First-principles data

Q: What does Boltzmann equation in r2SCAN give for B2AsP [I-42d]?
A: The Wigner coherence term as a fraction of the total lattice thermal conductivity at room temperature (r2SCAN, Boltzmann transport) is 0.09 %, the r2SCAN Boltzmann-transport lattice thermal conductivity anisotropy (highest/lowest direction) at room temperature is 1.00, the smallest eigenvalue of the κ_L tensor at room temperature (r2SCAN-BTE) is 262.76 W/mK, the mean phonon Γ/ω at room temperature (r2SCAN BTE) is 0.12 %, the mean κ_lat at room temperature obtained by solving the phonon Boltzmann equation with r2SCAN force constants is 262.93 W/mK and the r2SCAN orientationally averaged lattice thermal conductivity κ_lat for 20 nm grains at room temperature is 12.6 W/mK.

Q: What does Boltzmann equation in r2SCAN give for NbP2S8 [No. 118]?
A: The Wigner coherence term as a fraction of the total lattice thermal conductivity at room temperature (r2SCAN, Boltzmann transport) is 13.03 % and the mean phonon Γ/ω at room temperature (r2SCAN BTE) is 1.11 %.

Q: What does Boltzmann equation in r2SCAN give for orthorhombic-I zirconium(IV) oxide [No. 61]?
A: The Wigner coherence term as a fraction of the total lattice thermal conductivity at room temperature (r2SCAN, Boltzmann transport) is 6.04 %, the r2SCAN Boltzmann-transport lattice thermal conductivity anisotropy (highest/lowest direction) at room temperature is 1.25, the κ_lat along the lowest-conductivity axis (T = 300 K, r²SCAN) is 9.40 W/mK, the mean phonon Γ/ω at room temperature (r2SCAN BTE) is 1.66 % and the mean κ_lat at room temperature obtained by solving the phonon Boltzmann equation with r2SCAN force constants is 10.87 W/mK.
In the lab, ZrO2 (phase not stated) shows a thermal conductivity of 0.0195 W/(cm K), or 1.95 W/(m K) (ceramic, 298 K).

Q: What does Boltzmann equation in r2SCAN give for Sr2EuMgSi2O8 [No. 2]?
A: The Wigner coherence term as a fraction of the total lattice thermal conductivity at room temperature (r2SCAN, Boltzmann transport) is 30.10 % and the average frequency-normalised phonon broadening at room temperature at the r2SCAN level is 3.9 %.

Q: What does Boltzmann equation in r2SCAN+rVV10 give for magnesium monosulfide [No. 194]?
A: The Wigner coherence term as a fraction of the total lattice thermal conductivity at room temperature (r2SCAN, Boltzmann transport) is 0.87 %, the r2SCAN Boltzmann-transport lattice thermal conductivity anisotropy (highest/lowest direction) at room temperature is 2.04, the lowest directional κ_L at room temperature (r2SCAN+vdW) is 14 W/mK, the mean phonon Γ/ω at room temperature (r2SCAN BTE) is 1.61 % and the mean κ_lat at room temperature obtained by solving the phonon Boltzmann equation with r2SCAN force constants is 18.82 W/mK.

Task: estimate the Boltzmann equation in r2SCAN result for Ba2Hf7O16 [No. 148].
Answer: Wigner coherence term as a fraction of the total lattice thermal conductivity at room temperature (r2SCAN, Boltzmann transport) 14.00 %, r2SCAN Boltzmann-transport lattice thermal conductivity anisotropy (highest/lowest direction) at room temperature 1.57, smallest eigenvalue of the κ_L tensor at room temperature (r2SCAN-BTE) 3.89 W/mK, mean phonon Γ/ω at room temperature (r2SCAN BTE) 2.70 %, mean κ_lat at room temperature obtained by solving the phonon Boltzmann equation with r2SCAN force constants 4.64 W/mK and r2SCAN orientationally averaged lattice thermal conductivity κ_lat for 20 nm grains at room temperature 2.3 W/mK

Task: estimate the Boltzmann equation in r2SCAN result for ScGaO3 [P63cm].
Answer: Wigner coherence term as a fraction of the total lattice thermal conductivity at room temperature (r2SCAN, Boltzmann transport) 6.00 %, r2SCAN Boltzmann-transport lattice thermal conductivity anisotropy (highest/lowest direction) at room temperature 1.04, smallest eigenvalue of the κ_L tensor at room temperature (r2SCAN-BTE) 12.85 W/mK, mean phonon Γ/ω at room temperature (r2SCAN BTE) 1.70 % and orientationally averaged κ_lat at room temperature from r2SCAN 13.0 W/mK

Task: estimate the Boltzmann equation in r2SCAN result for c-trihafnium tetranitride.
Answer: Wigner coherence term as a fraction of the total lattice thermal conductivity at room temperature (r2SCAN, Boltzmann transport) 8.91 %, r2SCAN Boltzmann-transport lattice thermal conductivity anisotropy (highest/lowest direction) at room temperature 1.00, smallest eigenvalue of the κ_L tensor at room temperature (r2SCAN-BTE) 6.65 W/mK, mean phonon Γ/ω at room temperature (r2SCAN BTE) 1.37 % and mean κ_lat at room temperature obtained by solving the phonon Boltzmann equation with r2SCAN force constants 6.65 W/mK

Task: estimate the Boltzmann equation in r2SCAN result for CaSi2B2O8 [P-1].
Answer: Wigner coherence term as a fraction of the total lattice thermal conductivity at room temperature (r2SCAN, Boltzmann transport) 21.68 %, r2SCAN Boltzmann-transport lattice thermal conductivity anisotropy (highest/lowest direction) at room temperature 1.25, smallest eigenvalue of the κ_L tensor at room temperature (r2SCAN-BTE) 3.64 W/mK, mean phonon Γ/ω at room temperature (r2SCAN BTE) 2.72 % and orientationally averaged κ_lat at room temperature from r2SCAN 4.13 W/mK

Q: What does Boltzmann equation in r2SCAN+rVV10 give for Sr3SnI2 [No. 15]?
A: The Wigner coherence term as a fraction of the total lattice thermal conductivity at room temperature (r2SCAN, Boltzmann transport) is 16.72 %, the r2SCAN Boltzmann-transport lattice thermal conductivity anisotropy (highest/lowest direction) at room temperature is 1.51, the smallest eigenvalue of the κ_L tensor at room temperature (r2SCAN-BTE) is 0.73 W/mK, the mean phonon Γ/ω at room temperature (r2SCAN BTE) is 3.33 % and the mean κ_lat at room temperature obtained by solving the phonon Boltzmann equation with r2SCAN force constants is 0.93 W/mK.

Q: What does Boltzmann equation in r2SCAN give for NiPtO3 [R-3]?
A: The Wigner coherence term as a fraction of the total lattice thermal conductivity at room temperature (r2SCAN, Boltzmann transport) is 0.62 % and the mean phonon Γ/ω at room temperature (r2SCAN BTE) is 0.74 %.

Task: estimate the Boltzmann equation in r2SCAN result for CaAl9Bi2Sb7Te [No. 160].
Answer: Wigner coherence term as a fraction of the total lattice thermal conductivity at room temperature (r2SCAN, Boltzmann transport) 1.02 %, κ_L,max/κ_L,min (r2SCAN, 300 K) 4.3, κ_lat along the lowest-conductivity axis (T = 300 K, r²SCAN) 3.78 W/mK, average frequency-normalised phonon broadening at room temperature at the r2SCAN level 0.3 % and mean κ_lat at room temperature obtained by solving the phonon Boltzmann equation with r2SCAN force constants 12.22 W/mK

Q: What does Boltzmann equation in r2SCAN give for zinc tin nitride [No. 26]?
A: The Wigner coherence term as a fraction of the total lattice thermal conductivity at room temperature (r2SCAN, Boltzmann transport) is 0.17 %, the r2SCAN Boltzmann-transport lattice thermal conductivity anisotropy (highest/lowest direction) at room temperature is 1.30, the smallest eigenvalue of the κ_L tensor at room temperature (r2SCAN-BTE) is 47.48 W/mK, the mean phonon Γ/ω at room temperature (r2SCAN BTE) is 0.40 % and the orientationally averaged κ_lat at room temperature from r2SCAN is 53.8 W/mK.

Q: What does Boltzmann equation in r2SCAN give for Cs2SmReN4 [No. 11]?
A: The Wigner coherence term as a fraction of the total lattice thermal conductivity at room temperature (r2SCAN, Boltzmann transport) is 9.59 %, the r2SCAN Boltzmann-transport lattice thermal conductivity anisotropy (highest/lowest direction) at room temperature is 1.77, the smallest eigenvalue of the κ_L tensor at room temperature (r2SCAN-BTE) is 0.93 W/mK, the mean phonon Γ/ω at room temperature (r2SCAN BTE) is 2.22 % and the orientationally averaged κ_lat at room temperature from r2SCAN is 1.41 W/mK.

Task: estimate the Boltzmann equation in r2SCAN result for BaCaMgWN4 [No. 82].
Answer: Wigner coherence term as a fraction of the total lattice thermal conductivity at room temperature (r2SCAN, Boltzmann transport) 4.36 %, r2SCAN Boltzmann-transport lattice thermal conductivity anisotropy (highest/lowest direction) at room temperature 1.63, smallest eigenvalue of the κ_L tensor at room temperature (r2SCAN-BTE) 3.21 W/mK, average frequency-normalised phonon broadening at room temperature at the r2SCAN level 2.3 % and mean κ_lat at room temperature obtained by solving the phonon Boltzmann equation with r2SCAN force constants 4.55 W/mK

Q: What does Boltzmann equation in r2SCAN give for Cs2PbGe [I-42d]?
A: The Wigner coherence term as a fraction of the total lattice thermal conductivity at room temperature (r2SCAN, Boltzmann transport) is 52.00 %, the r2SCAN Boltzmann-transport lattice thermal conductivity anisotropy (highest/lowest direction) at room temperature is 1.10, the smallest eigenvalue of the κ_L tensor at room temperature (r2SCAN-BTE) is 0.18 W/mK, the mean phonon Γ/ω at room temperature (r2SCAN BTE) is 6.80 % and the orientationally averaged κ_lat at room temperature from r2SCAN is 0.19 W/mK.

Task: estimate the Boltzmann equation in r2SCAN+rVV10 result for BeGeN2 [No. 33].
Answer: Wigner coherence term as a fraction of the total lattice thermal conductivity at room temperature (r2SCAN, Boltzmann transport) 0.00 %, r2SCAN Boltzmann-transport lattice thermal conductivity anisotropy (highest/lowest direction) at room temperature 1.06, smallest eigenvalue of the κ_L tensor at room temperature (r2SCAN-BTE) 69.07 W/mK, mean phonon Γ/ω at room temperature (r2SCAN BTE) 0.20 % and isotropically averaged lattice contribution to the thermal conductivity at room temperature (vdW-corrected r2SCAN) 71.6 W/mK

Task: estimate the Boltzmann equation in r2SCAN result for Cs2LiBiO3 [No. 11].
Answer: Wigner coherence term as a fraction of the total lattice thermal conductivity at room temperature (r2SCAN, Boltzmann transport) 19.00 %, r2SCAN Boltzmann-transport lattice thermal conductivity anisotropy (highest/lowest direction) at room temperature 2.20, smallest eigenvalue of the κ_L tensor at room temperature (r2SCAN-BTE) 0.53 W/mK, mean phonon Γ/ω at room temperature (r2SCAN BTE) 5.80 % and orientationally averaged κ_lat at room temperature from r2SCAN 0.78 W/mK

Q: What does Boltzmann equation in r2SCAN give for CdIn2GeN4 [No. 7]?
A: The Wigner coherence term as a fraction of the total lattice thermal conductivity at room temperature (r2SCAN, Boltzmann transport) is 0.37 %, the r2SCAN Boltzmann-transport lattice thermal conductivity anisotropy (highest/lowest direction) at room temperature is 1.23, the smallest eigenvalue of the κ_L tensor at room temperature (r2SCAN-BTE) is 26.57 W/mK, the mean phonon Γ/ω at room temperature (r2SCAN BTE) is 0.45 % and the orientationally averaged κ_lat at room temperature from r2SCAN is 29.1 W/mK.

Q: What does Boltzmann equation in r2SCAN+rVV10 give for BaCu2GeSe4 [P3121]?
A: The Wigner coherence term as a fraction of the total lattice thermal conductivity at room temperature (r2SCAN, Boltzmann transport) is 12.31 %, the r2SCAN Boltzmann-transport lattice thermal conductivity anisotropy (highest/lowest direction) at room temperature is 1.07, the smallest eigenvalue of the κ_L tensor at room temperature (r2SCAN-BTE) is 1.58 W/mK, the mean phonon Γ/ω at room temperature (r2SCAN BTE) is 3.79 % and the mean κ_lat at room temperature obtained by solving the phonon Boltzmann equation with r2SCAN force constants is 1.62 W/mK.

Q: What does Boltzmann equation in r2SCAN give for AgZn2AlO4 [No. 121]?
A: The Wigner coherence term as a fraction of the total lattice thermal conductivity at room temperature (r2SCAN, Boltzmann transport) is 5.23 %, the κ_L,max/κ_L,min (r2SCAN, 300 K) is 1.2, the κ_lat along the lowest-conductivity axis (T = 300 K, r²SCAN) is 3.70 W/mK, the average frequency-normalised phonon broadening at room temperature at the r2SCAN level is 2.4 % and the mean κ_lat at room temperature obtained by solving the phonon Boltzmann equation with r2SCAN force constants is 4.23 W/mK.

Task: estimate the Boltzmann equation in r2SCAN result for PbNd3Sn3TaO14 [No. 15].
Answer: Wigner coherence term as a fraction of the total lattice thermal conductivity at room temperature (r2SCAN, Boltzmann transport) 41.00 %, r2SCAN Boltzmann-transport lattice thermal conductivity anisotropy (highest/lowest direction) at room temperature 1.23, smallest eigenvalue of the κ_L tensor at room temperature (r2SCAN-BTE) 1.45 W/mK, average frequency-normalised phonon broadening at room temperature at the r2SCAN level 4.1 % and orientationally averaged κ_lat at room temperature from r2SCAN 1.61 W/mK

Q: What does Boltzmann equation in r2SCAN+rVV10 give for AgZnInTe3 [No. 8]?
A: The Wigner coherence term as a fraction of the total lattice thermal conductivity at room temperature (r2SCAN, Boltzmann transport) is 3.00 %, the r2SCAN Boltzmann-transport lattice thermal conductivity anisotropy (highest/lowest direction) at room temperature is 1.26, the smallest eigenvalue of the κ_L tensor at room temperature (r2SCAN-BTE) is 2.12 W/mK, the mean phonon Γ/ω at room temperature (r2SCAN BTE) is 2.90 % and the isotropically averaged lattice contribution to the thermal conductivity at room temperature (vdW-corrected r2SCAN) is 2.3 W/mK.

Q: What does Boltzmann equation in r2SCAN give for Mg4ZrN4 [No. 2]?
A: The Wigner coherence term as a fraction of the total lattice thermal conductivity at room temperature (r2SCAN, Boltzmann transport) is 7.94 %, the r2SCAN Boltzmann-transport lattice thermal conductivity anisotropy (highest/lowest direction) at room temperature is 1.36, the smallest eigenvalue of the κ_L tensor at room temperature (r2SCAN-BTE) is 5.93 W/mK, the mean phonon Γ/ω at room temperature (r2SCAN BTE) is 2.22 % and the orientationally averaged κ_lat at room temperature from r2SCAN is 6.8 W/mK.